DFT results

[DFT-PBE] HfO2 (Pca21), (010) surface, 5.1 Å film: ionization potential (IP) = 7.19 eV
[PBE0@PBE] rutile SnO2 (P42/mnm), (001) surface, 6.4 Å film: ionization potential (IP) = 8.64 eV [measured: SnO2 (P42/mnm): ionisation energy = 8.6 eV]
[PBE0@PBE] wurtzite cadmium sulfide (10-10) surface (P63mc), 18.2 Å film: ionization potential (IP) = 7.00 eV [measured: CdS (P63mc): ionisation energy = 7.21 eV]
[DFT (LDA)] CaGaGeH (P3m1), (11-20) surface, 6.2 Å film: ionization potential (IP) = 4.17 eV
[LAK] monoclinic BaSeS3 (001) surface (P21/m), 13.6 Å film: ionization potential (IP) = 5.26 eV
[DFT-PBEsol] orthorhombic Li2TaNbO6 (010) surface (Amm2), 6.6 Å film: ionization potential (IP) = 7.84 eV
[DFT-PBEsol] orthorhombic MoReS2Te2 (110) surface (Imm2), 10.1 Å film: ionization potential (IP) = 4.72 eV
[WC] tetragonal hafnium silicate (HfSiO4) (P-421m), (100) slab, 4.5 Å film: ionization potential (IP) = 8.12 eV